Simulation summary

According to DFT-r2SCAN, V2MoO8 (space group C2/m) has an energy above the convex hull of 74 meV per atom, a cohesive energy of the solid of 5.68 eV per atom and a crystal density of 3.94 g/cc.

According to r²SCAN+U, the (110) face of tetragonal NiGa2O4 (nickel gallate) (space group P4_122) (a half layer of Ga termination above NiGaO4, Ga, NiGaO4, Ga, NiGaO4 and Ga) has a site-projected magnetic moment of the outermost Ni atoms of 1.62 Bohr magnetons.